Computed values

Q: What does PBEsol give for Ag5Li3 [P4/mmm] (at 12 GPa)?
A: The volume is 14.1 Å^3/atom.

Q: What does r²SCAN give for ordered Cs0.4Na0.2Li0.4Br [No. 1] (uniaxially strained by +1.5% along [100]) (remark: doubtful: the cell's symmetry or starting geometry may have kept it from a lower structure)?
A: The conduction-band effective mass is 0.39 m_e.

Task: estimate the SCAN+rVV10 result for ordered CdSe0.125Te0.875 [No. 25].
Answer: harmonic mean of the directional hole effective masses 0.177 m_e

Q: What does PBEsol give for Sb3GaPAs3 [Cm]?
A: The mean distance between the antimony site and the 4 closest atoms is 2.781 Å.

Task: estimate the MACE-MPA-0 (machine-learned potential) result for Al1 As1 P1 Sb1 [No. 8].
Answer: Hill shear modulus 10.68 GPa, Hill-averaged Young's modulus 29.30 GPa, VRH Poisson's ratio 0.371, longitudinal acoustic velocity (polycrystalline average) 3.478 km/s, polycrystalline transverse sound velocity 1.574 km/s and elastic-constant Debye temperature TD 181.9 K

Q: What does WC give for Ir1 Mo3 Ta4 [No. 47] (remark: doubtful: it includes the strain energy of another functional's geometry)?
A: The formation enthalpy is -0.31 eV/atom.

Q: What does LAK give for B2 Ga4 P5 Sb1 [No. 156]?
A: The calculated electronic band gap is 0.00 eV.

Q: What does LDA give for Bi1 Pb1 Te3 [No. 162] (in the unit cell of GeBiTe3)?
A: The DOS near EF (about ±0.2 eV) is 0.203 states/eV per atom.

Task: estimate the HSE06 result for ordered Cd0.2Zn0.8Te [No. 166] (remark: doubtful: it includes the strain energy of another functional's geometry).
Answer: formation enthalpy -0.28 eV/atom

Task: estimate the rSCAN result for Al1 Cl4 Hg2 Tl1 [No. 8] (remark: doubtful: it includes the strain energy of another functional's geometry).
Answer: formation enthalpy -1.19 eV/atom

Task: estimate the PBEsol result for Y6FeO12 [R-3].
Answer: formation enthalpy -3.10 eV/atom

Q: What does r²SCAN give for In4 Sb1 Se3 [No. 139] ((001) in-plane biaxial strain of +0.5%)?
A: The perpendicular strain ε⊥ along the (001) normal is -0.369 %.